Calculated properties

| formula | symmetry | functional | remark | net moment [μB per atom] |
|---|---|---|---|---|
| Ag<sub>2</sub>ZnIn | Pmmn, orthorhombic | r2SCAN+rVV10 | - | 0.0 |
| CaAs<sub>2</sub>P | P-1, triclinic | r²SCAN | - | 0.0 |
| TiTaN<sub>3</sub> | Amm2, orthorhombic | r²SCAN | - | 0.0 |
| HgCd<sub>2</sub>BeTe<sub>4</sub> | Pc, monoclinic | r2SCAN+rVV10 | - | 0.0 |
| Li4OF2 | R-3m | r²SCAN | - | 0.0 |
| Co<sub>2</sub>NiCu<sub>3</sub>As<sub>3</sub> | P6<sub>3</sub>/mmc, hexagonal | r2SCAN+rVV10 | the magnetic order is undecided | 0.0 |
| CdBr2 | Pnnm | r2SCAN+rVV10 | - | 0.0 |
| fergusonite LaNbO<sub>4</sub> | - | GGA-PBEsol | - | 0.0 |
| Sr<sub>2</sub>GaRu<sub>2</sub>VO<sub>10</sub> | P1, triclinic | r²SCAN | - | 0.0 |
| NdRu2O5 | P2/c, monoclinic | r²SCAN | 4f moments left out | 0.0 |
| TaMoFe<sub>4</sub> | P6<sub>3</sub>mc, hexagonal | r²SCAN | - | 1.7 |
| GaNbWO<sub>6</sub> | Cmmm, orthorhombic | r²SCAN | - | 0.0 |
| Nb<sub>4</sub>AlC<sub>2</sub> | Cmcm, orthorhombic | r²SCAN | - | 0.0 |
| BaRh2SiS6 | P21/c | r²SCAN | - | 0.0 |
| Ta4CuC | P213 | r²SCAN | - | 0.0 |
| Cu<sub>2</sub>Cd<sub>2</sub>O<sub>5</sub> | Pna2<sub>1</sub>, orthorhombic | r²SCAN | - | 0.0 |